* HfAuAg(110) slab in P4/mmm, 7.5 Å film: r²SCAN+SOC DOS near E_F (about ±0.2 eV) 0.547 states/eV per atom
* IrPt, (001) film, about 8 Å thick, with Rh for the outermost Ir: DFT (r2SCAN) DOS near E_F (about ±0.2 eV) 1.272 states/eV per atom
* PtTa2S4Se2 in C2/m, sheet, 1 layer: r²SCAN+D3(BJ) DOS near E_F (about ±0.2 eV) 0.153 states/eV per atom
* Au₇Ag₂In₂(110) slab in C2/m, 6.2 Å film: HISS (remark: doubtful: the cells may differ in a second way, such as a distortion that only some of them made, so their differences needn't come from the stated change) DOS near E_F (about ±0.2 eV) 0.280 states/eV per atom
* La2Ni3Ge in P-6m2, (11-20) surface, 6.1 Å film: hybrid DFT (HSE06) DOS near E_F (about ±0.2 eV) 0.678 states/eV per atom
* CrCo₂ in Cmcm: optB86b-vdW+SOC DOS near E_F (about ±0.2 eV) 1.138 states/eV per atom
* RuNiGeSi(001) slab in P2₁, 13.9 Å film: DFT (r2SCAN) DOS near E_F (about ±0.2 eV) 0.336 states/eV per atom
* ScRhPtIn, (100)-oriented film, about 11 Å thick: hybrid DFT (HSE06) DOS near E_F (about ±0.2 eV) 0.304 states/eV per atom
* Hf2TiTe6 in R-3, sheet, 2 layers: rMS-RPBEl (remark: doubtful: the k-mesh, or the interpolation on it, may be too coarse) DOS near E_F (about ±0.2 eV) 0.341 states/eV per atom
* HfMn2P2, (100) film, about 8 Å thick (on the ordered crystal's own axes): DFT (PBEsol) DOS near E_F (about ±0.2 eV) 0.907 states/eV per atom, spin polarisation near the Fermi level -26.75 %, highest spin moment of any atom 1.793 Bohr magnetons
* Hf₂FeIn(110) slab in P4/mmm, 6.4 Å film: HISS (remark: doubtful) DOS near E_F (about ±0.2 eV) 0.597 states/eV per atom
* Pt₇Ag₆(101̄1) slab in R3̄m, 4.5 Å film: hybrid DFT (HSE06) DOS near E_F (about ±0.2 eV) 0.539 states/eV per atom